Computed values

crystal, space group, case, method, result
Cu8Ge3, C2/m, -, DFT (PBEsol), density ρ 8.83 g/cm^3; E_hull (compound itself excluded from the hull) 37 meV atom⁻¹; Fermi-level density of states 0.32 per eV per atom
LuIr7, Fm-3m, (111) surface, r2SCAN meta-GGA, r2SCAN Ead(H₂O) -1.02 eV; r2SCAN Ead(NH₃) -1.21 eV; E_ads(H₂O) − E_ads(NH₃) (r2SCAN) 0.188 eV